With DFT (r2SCAN), we obtain for PdTiF6 (R-3) (at 600 K) a median heat-carrier MFP of 9.5 nm, a median phonon group velocity (heat-carrying modes) of 2.9 km s⁻¹ and a median relaxation time τ of the heat carriers of 2.9 ps.
Calculations on Sr₄PtTi₃O₁₂ (#83) with DFT (r2SCAN) yield an average phonon frequency of the Sr atoms of 129 cm⁻¹, an average phonon frequency of the Pt atoms of 206 cm⁻¹, an average phonon frequency of the Ti atoms of 304 cm⁻¹ and an average phonon frequency of the O atoms of 405 cm⁻¹.
With r2SCAN+SOC, we obtain for MgHg₃Te₄ (#215) (remark: The undoped crystal's own electrons and holes change the coefficient by 10 μV/K or more up to 10¹⁸ per cm³ at 300 K, up to 10¹⁹ at 600 K and up to 10¹⁹ at 900 K, and the second set's often at heavier doping and lower temperature too. Those values, of which some even have their sign reversed, hang on the gap, and on giving electrons and holes the same relaxation time. r2SCAN usually makes a gap too narrow. HSE06 gives these bands a gap of 0.48 eV) an intrinsic σ/τ at 300 K of 0.051 ×10¹⁸ per Ω m s, an intrinsic σ/τ at 600 K of 0.46 ×10¹⁸ per Ω m s and an intrinsic σ/τ at 900 K of 1.2 ×10¹⁸ per Ω m s.
Calculations on GaCrSe₃ (#62) with DFT (r2SCAN) yield a NN Ga–Se separation of 2.38 angstrom and a NN Cr–Se separation of 2.56 angstrom.
With DFT (r2SCAN), we obtain for Mg₄B₆O₁₂Se (#217) (at 300 K) a lattice thermal conductivity κ_L of 14 W/(m·K), a monoisotopic lattice thermal conductivity of 14 W/(m·K), a lattice contribution to the thermal conductivity with 100 nm grains of 7.4 W/(m·K), a phonon thermal diffusivity D_ph of 5.9 mm²/s, an isochoric volumetric heat capacity of 2.32 MJ/(m³ K) and a heat-capacity-weighted phonon–phonon linewidth in per cent of frequency of 1.0.
With DFT (r2SCAN), we obtain for MnSc₂HfS₆ (#146) (at 300 K) a wavenumber below which vibrational modes carry 50% of the heat current of 44 cm⁻¹ and a wavenumber below which vibrational modes carry 90% of the heat current of 159 cm⁻¹.
Calculations on HfSnS4 (P2/m) with r2SCAN and r2SCAN+rVV10 yield a maximum polar-mode LO frequency ω_LO of 342 cm⁻¹.
With DFT (r2SCAN), we obtain for Ba₃Ca₂Si₂N₆ (#15) (at 600 K) a lattice thermal conductivity κ_L of 1.5 W/(m·K), a monoisotopic lattice thermal conductivity of 1.5 W/(m·K), a lattice contribution to the thermal conductivity with 100 nm grains of 1.3 W/(m·K), a phonon thermal diffusivity D_ph of 0.69 mm²/s, an isochoric volumetric heat capacity of 2.22 MJ/(m³ K) and a heat-capacity-weighted phonon–phonon linewidth in per cent of frequency of 3.7.
With HSE06+SOC, we obtain for n-type carriers in Ag₂CuPTe₄ (#82) a S at carrier concentration 1e+18 cm⁻³ and T = 900 K of 20 μV K⁻¹, a S at carrier concentration 1e+19 cm⁻³ and T = 900 K of -197 μV K⁻¹, a S at carrier concentration 1e+20 cm⁻³ and T = 900 K of -219 μV K⁻¹ and a S at carrier concentration 1e+21 cm⁻³ and T = 900 K of -91 μV K⁻¹.
With r2SCAN+SOC, we obtain for n-type carriers in In₂TeS₅ (#1) a S at carrier concentration 1e+18 cm⁻³ and T = 300 K of -576 μV K⁻¹, a S at carrier concentration 1e+19 cm⁻³ and T = 300 K of -380 μV K⁻¹, a S at carrier concentration 1e+20 cm⁻³ and T = 300 K of -200 μV K⁻¹ and a S at carrier concentration 1e+21 cm⁻³ and T = 300 K of -50 μV K⁻¹.
With DFT (r2SCAN), we obtain for CuInSeS (#160) (at 300 K) a wavenumber below which vibrational modes carry 50% of the heat current of 34 cm⁻¹ and a wavenumber below which vibrational modes carry 90% of the heat current of 78 cm⁻¹.
Calculations on Bi₄Te₅S (#8) with r2SCAN+rVV10 and r2SCAN yield a stiffness matrix element C46 of 9.4 GPa.
With DFT (r2SCAN), we obtain for thenardite-type cadmium orthosilicate (at 300 K) a 50% thermal conductivity accumulation frequency at 100 nm grain size of 64 cm⁻¹ and a 90% thermal conductivity accumulation frequency at 100 nm grain size of 228 cm⁻¹.
With r2SCAN and r2SCAN+rVV10, we obtain for antimony(III) oxyfluoride (#61) a maximum polar-mode LO frequency ω_LO of 697 cm⁻¹.
Calculations on MnScO₃ (#14) with r2SCAN+U yield an isochoric specific heat capacity (298 K) of 0.642 kJ/(kg K).
With DFT (r2SCAN), we obtain for double perovskite Cs₂NaScF₆ a mean atomic volume of 17 Å3/atom.
With r2SCAN+U, we obtain for SmCrTeO6 (P-31c) (at 300 K) a lattice thermal conductivity κ_L of 9.1 W/(m·K), a monoisotopic lattice thermal conductivity of 9.3 W/(m·K), a lattice contribution to the thermal conductivity with 100 nm grains of 6.2 W/(m·K), a phonon thermal diffusivity D_ph of 3.8 mm²/s, an isochoric volumetric heat capacity of 2.39 MJ/(m³ K) and a heat-capacity-weighted phonon–phonon linewidth in per cent of frequency of 0.87.
With r2SCAN+U+rVV10, we obtain for TlMo2O2Cl7 (Pmmn) a √⟨u²⟩ per Cartesian component for Tl at 0 K of 0.052 angstrom, a √⟨u²⟩ per Cartesian component for Mo at 0 K of 0.043 angstrom, a √⟨u²⟩ per Cartesian component for O at 0 K of 0.075 angstrom and a √⟨u²⟩ per Cartesian component for Cl at 0 K of 0.064 angstrom.
With HSE06+SOC, we obtain for p-type transport in Mg₄P₆ON₁₂ (#217) a max. power factor/τ (T = 300 K) of 26 ×10¹⁰ W/(m K² s), a max. power factor/τ (T = 600 K) of 34 ×10¹⁰ W/(m K² s) and a max. power factor/τ (T = 900 K) of 35 ×10¹⁰ W/(m K² s).
Calculations on Bi₂W₃O₁₀(TeO₃)₂ (#15) with DFT (r2SCAN) yield an average on-site harmonic force constant for bismuth of 163 N/m, an average on-site harmonic force constant for tungsten of 749 N/m, an average on-site harmonic force constant for tellurium of 432 N/m and an average on-site harmonic force constant for oxygen of 237 N/m.
Calculations on n-type carriers in chalcopyrite zinc tin arsenide with HSE06+SOC yield a S at carrier concentration 1e+18 cm⁻³ and T = 900 K of -286 μV K⁻¹, a S at carrier concentration 1e+19 cm⁻³ and T = 900 K of -151 μV K⁻¹ and a S at carrier concentration 1e+20 cm⁻³ and T = 900 K of -149 μV K⁻¹.
With r2SCAN+SOC, we obtain for n-type carriers in HgCd₂Te₃ (#36) (remark: The undoped crystal's own electrons and holes change the coefficient by 10 μV/K or more up to 10¹⁸ per cm³ at 900 K, and the second set's often at heavier doping and lower temperature too. Those values hang on the gap, and on giving electrons and holes the same relaxation time. r2SCAN usually makes a gap too narrow. HSE06 gives these bands a gap of 0.76 eV) a S at carrier concentration 1e+18 cm⁻³ and T = 300 K of -142 μV K⁻¹ and a S at carrier concentration 1e+19 cm⁻³ and T = 300 K of -46 μV K⁻¹.
With r2SCAN+rVV10, we obtain for K₂B₂Se₇ (#15) (at 300 K) a median heat-carrier MFP of 22 nm, a median phonon group velocity (heat-carrying modes) of 1.5 km s⁻¹ and a median relaxation time τ of the heat carriers of 12 ps.
Calculations on Sr₂FeInO₅ (#36) with r2SCAN+U yield a spontaneous polarization of 42.0 μC cm⁻², an upper bound on the polarization switching barrier of 85.1 meV atom⁻¹, a polar well depth ΔE per atom (upper bound) of 85.1 meV atom⁻¹, an upper bound on the ideal switching field of 39.3 MV/cm and an excess energy of the non-polar reference phase over the polar crystal of 85.1 meV atom⁻¹.